Computed values

[our DFT code (PBEsol)] junction formed from 33 nm of Si containing 3×10²⁰ As atoms/cm³ over 5×10¹⁸ B atoms/cm³ by a drive-in of 0.05 s at 1250 °C with the interstitial density multiplied by 5: drive-in = 9.38 nm, sheet resistance = 162 Ω/sq, slope at the junction = 1.87 nm/decade, active dopant at the surface = 24.6 10¹⁹ cm⁻³
[our DFT code (PBEsol)] 20 nm Si with [P] = 4×10²⁰ cm⁻³ on a background of [In] = 1×10¹⁸ cm⁻³ (anneal: 1200 °C, 0.06 s): drive-in = 17.6 nm, sheet resistance = 200 Ω/sq, slope at the junction = 1.93 nm/decade, active dopant at the surface = 32.5 10¹⁹ cm⁻³
[VASP (LDA)] 30 nm of Si with 1×10²¹ cm⁻³ P on 1×10¹⁸ cm⁻³ B, after 0.012 s at 1250 °C with 0.48 times the interstitials: drive-in = 13.3 nm, sheet resistance = 135 Ω/sq, slope at the junction = 1.38 nm/decade, active dopant at the surface = 41.8 10¹⁹ cm⁻³
[VASP (LDA)] 20 nm of silicon doped with arsenic to 1×10²¹ cm⁻³ over a background indium concentration of 1×10¹⁸ cm⁻³ following a 0.6 s anneal at 1150 °C with 3 times the interstitial density: drive-in = 12.2 nm, sheet resistance = 246 Ω/sq, slope at the junction = 1.24 nm/decade, active dopant at the surface = 19.7 10¹⁹ cm⁻³
[our DFT code (PBEsol)] 20 nm Si with [As] = 4×10²⁰ cm⁻³ on a background of [Ga] = 1×10¹⁸ cm⁻³ (anneal: 1200 °C, 0.02 s): drive-in = 2.76 nm, sheet resistance = 311 Ω/sq, slope at the junction = 0.403 nm/decade, active dopant at the surface = 19.4 10¹⁹ cm⁻³